Calculated properties

1. CuHg₂InS₄ (space group No. 8): PET-MAD-S 1.6 (machine-learned potential) heat of formation -0.4 eV atom⁻¹
2. MgCdAgInS₄ (space group No. 8): HSE06 hybrid DFT lowest photon energy hν with α ≥ 10 μm⁻¹ 3.857 eV, R(589 nm) 17.00 %, n at 589 nm 2.394, optical extinction coefficient at a wavelength of 589 nm 0.134, n at 193 nm 2.493, optical extinction coefficient at a wavelength of 193 nm 1.375